DFT results

According to PBEsol+D3, CdZnSeTe (Pm) (-2% biaxial strain in the (001) plane) has a hole effective mass mh* harmonically averaged over directions of 0.201 mₑ.
At the r²SCAN+D3(BJ) level, K2Te (Fm-3m, No. 225) (+6.75% shear, axes [001] and [110]) shows a conduction-band effective mass of 0.31 mₑ.
At the DFT (PBE) level, Cd3Se2Te (P3m1) shows a calculated bandgap of 0.16 eV.
At the mBJ level, TiSnCa2O6 (P4/mmm, No. 123) shows a hole effective mass mh* harmonically averaged over directions of 1.436 mₑ.
According to DFT (PBEsol), Ge2Si (P3m1, No. 156) (uniaxial [11-20] strain of -1%) has an elastic strain energy of 1.010 meV per atom and an axial stress under uniaxial loading (tensile positive) of -1.386 GPa.
At the r2SCAN meta-GGA level, WO3 (P4/nmm) (-3% biaxial strain in the (001) plane) shows a lowest ω_opt(Γ) (< 0 if imaginary) of -168.1 1/cm.
At the PBE+D3(BJ) level, InTaS2Se2 (Pm) (+1% biaxial strain in the (100) plane) shows an average volume per atom of 23.8 Å^3/atom.
At the DFT (PBE) level, CoFeBaAs2 (I-4m2, No. 119) (biaxially strained by -1.2% in the (100) plane) shows a unit-cell edge length c of 12.75 Å, a calculated density of 6.840 g/cm^3, a mean nearest-neighbour (NN) spacing of 2.524 Å, a minimum distance from As to its nearest neighbors of 2.310 Å, a distance from arsenic to the furthest atom in its first coordination sphere of 2.328 Å and an out-of-plane strain normal to (100) of 0.749 %.
At the DFT (PBE) level, ordered Mo0.5W0.5Ru2Co (P-6m2, No. 187) (biaxially strained by +2% in the (0001) plane) shows a lattice parameter a of 2.788 Å, a unit-cell edge length c of 16.77 Å, a calculated density of 11.80 g/cm^3, a mean nearest-neighbour (NN) spacing of 2.608 Å, a minimum distance from Co to its nearest neighbors of 2.573 Å and a distance from cobalt to the furthest atom in its first coordination sphere of 2.788 Å.
At the DFT (PBE) level, HfZr2CN2 (C2) shows an average volume per atom of 12.3 Å^3/atom.
According to PBE+U, Eu4LiB3N6 (Im-3m, No. 229) has a ΔEf of -1.24 eV per atom.
At the r2SCAN meta-GGA level, Ga2PAs (P3m1) (at 3 GPa) shows an average volume per atom of 21.0 Å^3/atom.